Computed values

compound & case & theory & remark & quadrupole coupling C_Q of ¹⁷O [MHz] \\
\hline
reduced-density amorphous InGaZnO$_{4}$ (ρ = 5.24 g cm⁻³) & O atom (bonded to 1 In, 2 Ga and 1 Zn at 1.90 to 2.37 Å), no defects, quench #1 & LAK on r²SCAN geometries & such values missed their lab check; a learned potential made the glass & 3.51 \\